Simulation summary

At the r2SCAN+D3(BJ)-ATM+SOC level, the point defect Sc_Se^{0} (next to 4 Sc and 2 Y) in tetragonal YScSe2 (No. 123) (32-atom cell) shows a density of electronic states g(E) within roughly 0.4 eV on either side of the Fermi level of 0.592 states/eV per atom.
According to SG4, the point defect v_Pt^{0} (site 1 of 5) in tetragonal TaVPt14 (No. 123) (32-atom cell) has a density of electronic states g(E) within roughly 0.4 eV on either side of the Fermi level of 1.012 states/eV per atom.
At the PBEsol level, the point defect Sn_Sr^{0} in tetragonal Sr3Ir4Sn4 (No. 121) (33-atom cell) shows a density of electronic states g(E) within roughly 0.4 eV on either side of the Fermi level of 0.493 states/eV per atom.
At the HSE12s level, the point defect Ag_In^{0} (5-fold site) in tetragonal Ba2AgIn3Sn4 (No. 115) (30-atom cell) shows a density of electronic states g(E) within roughly 0.4 eV on either side of the Fermi level of 0.299 states/eV per atom.
According to PBEsol, the point defect Zn_Au (site 3 of 3) in orthorhombic Ba2AgAu4Sb3 (No. 21) (1 in 12) has a density of electronic states g(E) within roughly 0.4 eV on either side of the Fermi level of 0.322 states/eV per atom.
According to HSE03, a neutral Zr vacancy (site 4 of 5) in ScZr12Al3 (P4/mmm) (32-atom cell) has a density of electronic states g(E) within roughly 0.4 eV on either side of the Fermi level of 0.885 states/eV per atom.
According to r2SCAN+D3(BJ)-ATM+SOC, the point defect Ge_Al (4-fold site) in tetragonal Sr2Ag4ZnAl3 (No. 115) (1 in 12) has a density of electronic states g(E) within roughly 0.4 eV on either side of the Fermi level of 0.481 states/eV per atom.
According to LDA, Bi substituting for Se (site 2 of 5) in Pt5SSe5Te4 (P3m1) (1 in 15) has a density of electronic states g(E) within roughly 0.4 eV on either side of the Fermi level of 0.326 states/eV per atom.
According to r2SCAN+rVV10, the point defect v_V^{0} (site 1 of 4) in cubic V15Al (No. 221) (32-atom cell) has a density of electronic states g(E) within roughly 0.4 eV on either side of the Fermi level of 1.354 states/eV per atom.
At the HSE12s level, the point defect Cd_Pd (site 2 of 2) in D022 TaPd3 (No. 139) (1 in 27) shows a density of electronic states g(E) within roughly 0.4 eV on either side of the Fermi level of 0.309 states/eV per atom.
At the PBEsol level, O substituting for C in ZrTaAlC (P63mc) (25% O) shows a density of electronic states g(E) within roughly 0.4 eV on either side of the Fermi level of 0.328 states/eV per atom.
At the PBEsol level, a neutral Nb vacancy (next to 4 Nb and 4 W) in Nb5W (Cmmm) (24-atom cell) shows a density of electronic states g(E) within roughly 0.4 eV on either side of the Fermi level of 1.159 states/eV per atom.
According to SOGGA, tetragonal ZrAgGe2 (No. 129) has a density of electronic states g(E) within roughly 0.4 eV on either side of the Fermi level of 0.410 states/eV per atom.
At the r²SCAN level, tetragonal SrNi4P2 (No. 136) shows a density of electronic states g(E) within roughly 0.4 eV on either side of the Fermi level of 0.720 states/eV per atom.
At the HSE06+D3(BJ) level, the point defect Sb_Se (site 1 of 7) in triclinic TaMo3Se7Te (No. 1) (1 in 14) shows a density of electronic states g(E) within roughly 0.4 eV on either side of the Fermi level of 0.372 states/eV per atom.
According to r²SCAN, trigonal Pd2In3 (No. 164) has a density of electronic states g(E) within roughly 0.4 eV on either side of the Fermi level of 0.270 states/eV per atom.
According to PBEsol, Ir5Pd (P4/mmm) has a density of electronic states g(E) within roughly 0.4 eV on either side of the Fermi level of 1.064 states/eV per atom.
According to MS-B86bl, the point defect V_Pt^{0} (next to 4 Au and 8 Pt) in orthorhombic Pt3Au (No. 47) (32-atom cell) has a density of electronic states g(E) within roughly 0.4 eV on either side of the Fermi level of 1.249 states/eV per atom.
At the HSE06 level, the point defect Sb_Au^{0} in cubic AuSb (No. 225) (32-atom cell) (remark: doubtful) shows a density of electronic states g(E) within roughly 0.4 eV on either side of the Fermi level of 0.436 states/eV per atom.
At the HSE06 level, the point defect v_Te^{0} (site 3 of 4) in orthorhombic Mo3VTe8 (No. 25) (24-atom cell) shows a density of electronic states g(E) within roughly 0.4 eV on either side of the Fermi level of 0.196 states/eV per atom, a spin polarization P close to the Fermi level of -9.93 %, a total spin magnetic moment of the cell of 1.7 Bohr magnetons and a maximum local spin moment of 1.987 Bohr magnetons.
According to SOGGA, the point defect Li_Ag in tetragonal Ca2AgAl7 (No. 115) (1 in 4) has a density of electronic states g(E) within roughly 0.4 eV on either side of the Fermi level of 0.282 states/eV per atom.
According to BEEF-vdW, trigonal ZrTaC2 (No. 156) has a density of electronic states g(E) within roughly 0.4 eV on either side of the Fermi level of 0.270 states/eV per atom.
At the LDA level, orthorhombic Mo2IrPt5 (No. 38) shows a density of electronic states g(E) within roughly 0.4 eV on either side of the Fermi level of 0.926 states/eV per atom.
According to r²SCAN, orthorhombic Sr3LaTaAl3O12 (No. 38) has a density of electronic states g(E) within roughly 0.4 eV on either side of the Fermi level of 0.425 states/eV per atom.
According to TM, the point defect Ge_Al in cubic Y6Al2O (No. 225) (25% Ge) has a density of electronic states g(E) within roughly 0.4 eV on either side of the Fermi level of 0.939 states/eV per atom.
According to r²SCAN, orthorhombic TiVO4 (No. 30) has a density of electronic states g(E) within roughly 0.4 eV on either side of the Fermi level of 0.249 states/eV per atom, a spin polarization P close to the Fermi level of 99.72 % and a maximum local spin moment of 0.874 Bohr magnetons.
At the r²SCAN level, orthorhombic Ta7Nb5 (No. 65) shows a density of electronic states g(E) within roughly 0.4 eV on either side of the Fermi level of 1.325 states/eV per atom.
At the r2SCAN+SOC level, orthorhombic La5Ir2Sn (No. 69) shows a density of electronic states g(E) within roughly 0.4 eV on either side of the Fermi level of 0.879 states/eV per atom.
At the r2SCAN+SOC level, tetragonal La2AgCu3Al4 (No. 115) shows a density of electronic states g(E) within roughly 0.4 eV on either side of the Fermi level of 0.597 states/eV per atom.
At the r²SCAN level, the point defect v_Se^{0} (3-fold site) in monoclinic YVOSe2 (No. 12) (30-atom cell) shows a density of electronic states g(E) within roughly 0.4 eV on either side of the Fermi level of 0.352 states/eV per atom, a spin polarization P close to the Fermi level of 97.87 %, a total spin magnetic moment of the cell of 14 Bohr magnetons and a maximum local spin moment of 2.093 Bohr magnetons.
At the LDA level, the point defect Ni_Au (9-fold site) in orthorhombic Sr3Mg4Au4 (No. 71) (1 in 12) shows a density of electronic states g(E) within roughly 0.4 eV on either side of the Fermi level of 0.482 states/eV per atom.
According to mBEEF, the point defect V_F^{0} (site 1 of 2) in tetragonal Ba2AuTe2F2 (No. 115) (28-atom cell) has a density of electronic states g(E) within roughly 0.4 eV on either side of the Fermi level of 0.417 states/eV per atom.